DFT results

compound & symmetry & expt. & functional & bulk modulus B [GPa] \\
\hline
BaCu₂O₄ & I4₁/a & - & r²SCAN+U & 113 \\
La₄Os₆O₁₉ & I23 & - & r²SCAN & 144 \\
trifluorochlorosilane & R3m & - & r²SCAN+rVV10 & 9 \\
LiMg₂Nb₃B₁₂ & P6/mmm & - & r²SCAN & 192 \\
Na₃Y₂ScS₆ & C2/m & - & r²SCAN & 51 \\
LiAuGa₂Te₄ & I4̄2m & - & r²SCAN+rVV10 & 43 \\
CoBO₃ & P6₃22 & - & r²SCAN & 232 \\
TiMoC2 & I41/amd & - & GGA-PBEsol & 321 \\
Li₂RuSi₃ & P6₃/mmc & - & r²SCAN & 109 \\
cinnabar (mercuric sulfide) & - & bulk modulus 19.4 GPa (cinnabar, diamond-anvil powder XRD) & r²SCAN & 17 \\
rhodium monoboride & P6̄m2 & - & r²SCAN & 284 \\
HgGa₂Te₂ & P6̄m2 & - & r²SCAN+rVV10 & 22 \\
Mg₅In₆ & C2/m & - & r²SCAN & 45 \\
Mo₄TcSiB₂ & Fmm2 & - & r²SCAN & 286 \\
CuSi₂BS₆ & I4̄2d & - & r²SCAN & 60 \\
Sc₃As₂S & P6₃/mmc & - & r²SCAN & 94 \\
Hf₃Sb₂O₉ & C2 & - & r²SCAN & 149 \\
Hf₃B₂C₂ & R3̄m & - & r²SCAN & 245 \\
Lu₂IBr₅ & R3m & - & r²SCAN & 6 \\
Rb₂Mn₃S₄ & Ibam & - & r²SCAN+rVV10 & 32 \\
SrIr₂O₆ & C2/m & - & r²SCAN & 105 \\
lithium indium telluride & R3̄m & - & r²SCAN+rVV10 & 36 \\
InBi₂ & P3̄m1 & - & LDA & 51 \\
Sr₃PbTe₄ & R3̄m & - & r²SCAN+rVV10 & 38 \\